Simulation summary

| Formula | System | Theory | Remark | Result |
|---|---|---|---|---|
| parallel bilayer of CdI2-type ZnI2 midway between AbC AbC and AbC BcA stacking | site order: bottom to top, uppercase = anion | r2SCAN+rVV10 | not checked against measurements | ΔE relative to AbC AbC stacking 14.69 meV per unit cell; vertical distance between the nearest atomic planes of adjacent layers 3.700 Å |
| ZrSSe stacked AbC CaB on a ZrS2 layer, its S side down and Se side up (S-Zr-Se) | stacking sequence read from the bottom up, capital letters denote anions, lattice-matched by strain | DFT (LDA) | not checked against measurements | ΔE relative to AbC AbC stacking 67.74 meV per unit cell; vertical distance between the nearest atomic planes of adjacent layers 3.297 Å; ΔV (top vacuum − bottom vacuum) -45.7 mV |
| a bilayer of HfSSe (Se-Hf-S from the bottom) on SnS2 with its upper layer shifted 1/6 of the cell's long diagonal from AbC CaB stacking | sites lettered from the bottom, anions in capitals, strained to a common lattice, AbC AbC is at 1/3 | r2SCAN+rVV10 | not checked against measurements | ΔE relative to AbC AbC stacking 49.72 meV per unit cell; vertical distance between the nearest atomic planes of adjacent layers 3.476 Å; ΔV (top vacuum − bottom vacuum) -3.8 mV |
| a parallel bilayer of CdCl2 on SnSe2 in AbC CaB stacking | sites lettered from the bottom, anions in capitals, strained to a common lattice | optB86b-vdW | not checked against measurements; sensitive to the choice of valence shells | ΔE relative to AbC AbC stacking 66.08 meV per unit cell; vertical distance between the nearest atomic planes of adjacent layers 3.705 Å |